Calculated properties

We ran r2SCAN+rVV10 on rhombohedral WP2H (No. 166) and found that its εs is 18.
When orthorhombic Ba2ZnAs2 (No. 72) is calculated with r2SCAN+rVV10, the εs is 20.
We ran r2SCAN+rVV10 on rhombohedral KAsF6 (No. 148) and found that its εs is 4.
We ran r2SCAN+rVV10 on tetragonal TlCuMgTe2 (No. 119) and found that its εs is 32.
When orthorhombic Ca2CdAs2 (No. 36) is calculated with DFT-r2SCAN, the εs is 17.
We ran DFT-r2SCAN on LiCaBr3 (Imm2) and found that its εs is 13.
When tetragonal KTiF5 (No. 83) is calculated with DFT-r2SCAN, the εs is 10.
We ran DFT-HSE06 on rhombohedral BiGaO3 (No. 161) and found that its εs is 33.